formula & space group & system & theory & E_vac − EF [eV] & experimental value \\
\hline
La3Ag (0 0 1) surface & P4/mmm, no. 123 & La termination above La and Ag & r²SCAN & 2.75 & - \\
Nb6RhPd (1 0 0) surface & Pm-3, no. 200 & Nb termination above Nb2Pd & r²SCAN & 3.78 & - \\
Ca2BiPtO6 (0 0 1) surface & P2_1/c, no. 14 & O termination above 2 Ca & r²SCAN & 3.45 & - \\
ZrFe5P3 (1 0 0) surface & Pnma, no. 62 & ZrFe termination above Fe & r²SCAN & 3.27 & - \\
Sm2Zn6Ge3 (10-10) surface & P-62m, no. 189 & Ge termination above Sm & r²SCAN & 3.63 & - \\
La2CuAl7 (0 0 1) surface & P4mm, no. 99 & La termination above Al, 2 Al and Cu & r²SCAN & 2.48 & - \\
NiPdP (0001) surface & P-62m, no. 189 & Ni3P2 termination above Pd3P & r²SCAN & 5.30 & - \\
Mn2Fe & C2/c & (20-1) surface, ending in Mn over Fe, Mn and Mn & r²SCAN & 3.83 & - \\
BaV6O11 (0001) surface & P6_3/mmc, no. 194 & V termination above O & r²SCAN & 4.03 & - \\
ordered Ta0.2Nb0.8C (0 1 1) surface & Immm, no. 71 & a half layer of C termination above Nb, C, Nb, C and Ta & r²SCAN & 4.12 & - \\
cubic rhenium trioxide (1 0 0) surface & Pm-3m, no. 221 & a half layer of O termination above ReO2 & r²SCAN & 5.91 & ReO3 (Pm-3m): work function = 6.75 eV (polycrystalline thin film) \\
MnFe5Al6 (0 1 0) surface & Cmmm, no. 65 & Fe2Al2 termination above MnFeAl2 & r²SCAN & 4.59 & - \\
AlB2-type BaGa2 (0001) surface & - & a half layer of Ba termination above 2 Ga & r²SCAN & 1.38 & - \\
CoRu (1 0 1) surface & Pmma, no. 51 & Co termination above Ru & r²SCAN & 4.59 & - \\
Ca10Bi4O3 & I4/mmm & (101) surface, ending in Ca over Bi & r2SCAN+rVV10 & 2.64 & - \\
BaPtAs2 (0 1 0) surface & Cmcm, no. 63 & As termination above Ba & r²SCAN & 4.46 & - \\
HfAu4Zn (2 0 -1) surface & C2/m, no. 12 & a half layer of Au2Zn termination above Au & r²SCAN & 4.15 & - \\
Li2Sn5 (2 1 0) surface & P4/mbm, no. 127 & 2 Sn termination above Sn & r²SCAN & 4.32 & - \\
Ta2V3Si (10-10) surface & P6_3/mmc, no. 194 & 2 Si termination above 2 V & r²SCAN & 4.75 & - \\
YV6Sn6 (0001) surface & P6/mmm, no. 191 & a half layer of Sn termination above Sn & r²SCAN & 4.97 & - \\
YPt5Al2 & I4/mmm & (001) surface, ending in 2 Pt over 2 Al & r²SCAN & 5.42 & - \\
ZrMoGe (2 1 0) surface & Pnma, no. 62 & Ge termination above Zr & r²SCAN & 4.31 & - \\
Heusler ScPd2Ga (1 1 0) surface & - & ScPd2Ga termination above ScPd2Ga & r²SCAN & 4.03 & - \\
La2Ag3Ga (0 1 0) surface & Pmm2, no. 25 & LaAg2 termination above LaAgGa & r²SCAN & 3.48 & - \\
Ca3Au4 (10-11) surface & R-3, no. 148 & Au termination above Ca, Au and Ca & r²SCAN & 3.38 & - \\
Tb3Pd7P4 (1 1 2) surface & C2/m, no. 12 & PdP termination above P & r²SCAN & 4.21 & - \\
Ti2Ta2C3 (1 0 0) surface & C2/m, no. 12 & Ta termination above Ti & r²SCAN & 4.85 & - \\
NbFe4Ru (1 0 0) surface & F-43m, no. 216 & Ru termination above 2 Fe & r²SCAN & 4.54 & - \\
Sm2BiO2 (1 0 1) surface & I4/mmm, no. 139 & a half layer of Bi termination above O & r²SCAN & 3.88 & - \\
Ni7Ir (1 1 1) surface & Fm-3m, no. 225 & 4 Ni termination above Ni3Ir & r²SCAN & 4.87 & - \\
MnFe3B4 & Pm & (012) surface, ending in 2 B over MnFe & r²SCAN & 4.86 & - \\
Mo2Si (1 0 1) surface & I4/mcm, no. 140 & Mo termination above Si & r²SCAN & 4.28 & - \\